First-principles data

DD-RSH-CAM predicts that HgPb2Cl4 (space group C2/m) has a calculated Eg^dir of 3.428 eV. HSE06 hybrid DFT gives Pt2P3N (space group P21) (-1.5% strain applied along the [010] axis) a calculated Eg^dir of 1.354 eV. r2SCAN meta-GGA gives Ba2SrZr3O9 (space group P3m1) a calculated Eg^dir of 4.071 eV. PBEsol+D3(BJ) predicts that CdSiN2 (space group I-42d) (P = 6 GPa) has a calculated Eg^dir of 2.416 eV.